Computed values

| Crystal | Space group | Theory | ρ(300 K) [μΩ·cm] | experiment |
|---|---|---|---|---|
| Fe6GaGe | P4/mmm | PBEsol | 18 | - |
| ScZrSnC | P63mc | PBEsol + spin-orbit coupling | 15 | - |
| Tm2Cu2In | P4/mbm | r²SCAN | 39 | - |
| SrPdGa3 | Cmcm | r²SCAN | 22 | - |
| LaNi2In2 | C2/m | r²SCAN | 25 | - |
| SrZnSi | P6_3/mmc | r²SCAN | 74 | - |
| Hf3B4 | Immm | r²SCAN | 14 | - |
| Th | Fm-3m | r²SCAN | 13 | resistivity = 15.2 μΩ cm (fcc, 295 K) |
| Ba2ScO4 | I4/mmm | PBEsol | 300 | - |
| VW2Mo | F-43m | PBEsol + spin-orbit coupling | 5 | - |
| V3B4 | Immm | r²SCAN | 10 | - |
| TmCuAl | P-62m | r²SCAN | 27 | - |
| Ca2CuAl3 | P6_3/mmc | r²SCAN | 22 | - |
| TbNiGe3 | Cmmm | r²SCAN | 29 | - |
| CaCu4In | F-43m | r²SCAN | 14 | - |
| La5PtSe4 | I4/mmm | r²SCAN | 66 | - |